First-principles data

Task: estimate the mBEEF result for Zn3MnTe4 [No. 111].
Answer: largest spin moment on one atom 4.344 μB

Task: estimate the HISS result for AgV2O6 [No. 2].
Answer: largest spin moment on one atom 0.620 μB

Task: estimate the optB88-vdW result for a substitutional cobalt impurity at the indium site (CoIn) in zinc-blende InP (substituted fraction x = 1/16).
Answer: largest spin moment on one atom 1.617 μB

Q: What does PBEsol+SOC give for a (10-10)-oriented surface of CeLi3Sb2 [No. 164] (3.9 Å thick layer)?
A: The largest spin moment on one atom is 0.644 μB and the largest orbital moment on one atom, in size is 0.883 μB.

Q: What does HISS give for a (010)-oriented surface of IrCeSr2O6 [No. 14] (8.8 Å thick layer)?
A: The largest spin moment on one atom is 0.548 μB.

Task: estimate the DFT-r2SCAN result for a 2D slab of Ga2Fe2S5 [No. 164] (2-layer stack) (remark: not the ground state).
Answer: largest spin moment on one atom 3.565 μB

Q: What does DFT-r2SCAN give for the (100) surface of FrK2CrO4 [I-42m] (6.4 Å film)?
A: The largest spin moment on one atom is 0.787 μB.

Q: What does DFT-HSE06 give for MoNaF6 [No. 225]?
A: The largest spin moment on one atom is 0.880 μB.

Q: What does DFT-PBEsol give for Ba8BO15 [No. 8] (remark: doubtful: the moment doesn't fit the electron count, so bands are partly filled on this k-mesh)?
A: The largest spin moment on one atom is 0.059 μB.

Q: What does GAM give for a (11-20)-oriented surface of IrBaSbO6 [No. 149] (8.0 Å thick layer)?
A: The largest spin moment on one atom is 0.545 μB.

Q: What does DFT-PBEsol give for a (001)-oriented surface of TiCsTe2 [No. 15] (11.8 Å thick layer)?
A: The largest spin moment on one atom is 0.897 μB.

Task: estimate the mBEEF result for hexagonal perovskite VCsCl3 (remark: not the ground state).
Answer: largest spin moment on one atom 2.685 μB
Experiment gives VCsCl3 (P63/mmc) an ordered moment of 1.9 μB (CsNiCl3 type, single crystal, for V, extrapolated to 0 K).

Q: What does PBEsol+SOC give for a (110)-oriented surface of FeRuTiGe [No. 216] (4.2 Å thick layer)?
A: The largest spin moment on one atom is 1.626 μB and the largest orbital moment on one atom, in size is 0.098 μB.

Q: What does DFT-PBEsol give for the neutral hydrogen vacancy (VH) (site 1 of 2) in CaH4SeO6 [No. 15] (24 atoms per supercell) (remark: doubtful: two programs disagree under PBEsol)?
A: The largest spin moment on one atom is 0.614 μB.

Q: What does r2SCAN+rVV10 give for Ti3MnO8 [Cm]?
A: The largest spin moment on one atom is 2.500 μB.

Q: What does DFT-r2SCAN give for a substitutional rhenium impurity at the aluminum site (ReAl) (4-fold site) in θ-Al2O3 (substituted fraction x = 1/12) (remark: doubtful: two programs disagree under PBEsol)?
A: The largest spin moment on one atom is 1.087 μB.

Task: estimate the DFT-HSE06 result for RhSrO4 [No. 15].
Answer: largest spin moment on one atom 1.340 μB

Q: What does r2SCAN+rVV10 give for a (110)-oriented surface of FeSrO2Cl [No. 12] (10.8 Å thick layer) (remark: not the ground state)?
A: The largest spin moment on one atom is 3.915 μB.

Task: estimate the DFT-HSE06 result for the (10-10) surface of Cs2SrMnBr6 [P-3m1] (20.0 Å film).
Answer: largest spin moment on one atom 4.674 μB

Q: What does HSEsol give for W substituting for Y (site 2 of 2) in cubic Y2O3 [Ia-3] (1 in 16) (remark: doubtful: differences from other cells or methods may come from unequal k-meshes, smearings or other settings)?
A: The largest spin moment on one atom is 1.674 μB.

Task: estimate the vdW-DF-cx result for WFeO4Cl [No. 129] (remark: not the ground state).
Answer: largest spin moment on one atom 3.950 μB

Q: What does DFT-HSE06 give for FeCoNi2 [P-3m1] (remark: doubtful: the run may have ended in a false, metastable or unconverged electronic or spin state)?
A: The largest spin moment on one atom is 3.128 μB.

Q: What does MS2 give for a substitutional rhenium impurity at the copper site (ReCu) in wurtz-stannite Cu2MgSiS4 (substituted fraction x = 1/8) (remark: doubtful: differences from other cells or methods may come from unequal k-meshes, smearings or other settings)?
A: The largest spin moment on one atom is 1.011 μB.

Q: What does PBEsol+SOC give for MoFeO4Cl [No. 129] (remark: not the ground state)?
A: The largest spin moment on one atom is 3.876 μB and the largest orbital moment on one atom, in size is 0.011 μB.

Q: What does MS-B86bl give for MnBi2PdO6 [No. 146] (remark: not the ground state; doubtful: the moment doesn't fit the electron count, so bands are partly filled on this k-mesh)?
A: The largest spin moment on one atom is 2.872 μB.

Task: estimate the DFT-r2SCAN result for Mg2PbMnO6 [R3].
Answer: largest spin moment on one atom 2.656 μB

Task: estimate the DFT-PBEsol result for VRb2F2Cl4 [No. 12].
Answer: largest spin moment on one atom 0.762 μB

Q: What does r2SCAN+rVV10 give for La2FeSnO6 [R-3] (remark: not the ground state)?
A: The largest spin moment on one atom is 3.543 μB.

Task: estimate the DFT-PBEsol result for TiLiSi2O6 [No. 15].
Answer: largest spin moment on one atom 0.686 μB

Q: What does DFT-r2SCAN give for the (100) surface of ZrTiSn [I4/mmm] (4.0 Å film) (remark: doubtful)?
A: The largest spin moment on one atom is 1.128 μB.

Task: estimate the AK13 result for a neutral Al-on-P antisite (next to 3 Al and 1 Ga) in GaAl3P3As [Pm] (32-atom cell).
Answer: largest spin moment on one atom 0.208 μB

Q: What does HISS give for HoOH [No. 216]?
A: The largest spin moment on one atom is 3.947 μB.